Computed values

When the homogeneous gas-phase protolytic reaction between ScBr3 and PH3 producing Sc(PH2)Br2 and HBr is calculated with ωB97X-D3(BJ), the Sc–P internuclear separation for the new bond in the first-listed product is 2.48 Å, the BO_Mayer(Sc–P) of the new bond in product 1 is 1.09, the Hirshfeld partial charge on the Sc atom of the first product is 0.58 e, the interatomic distance R(H-Br) of the newly created bond in the second product is 1.42 Å and the Mayer bond order of the new H-Br bond in the second product is 0.99.